Calculated properties

Compound & Method & Remark & Segregation energy from its most stable site in bulk Rh (negative if bound) [eV] \\
\hline
nickel grain-boundary diffusion along the CSL Σ5 (210)[001] symmetric tilt boundary in face-centred cubic rhodium & RPBE & the same calculation in r2SCAN missed its lab check & -0.19 \\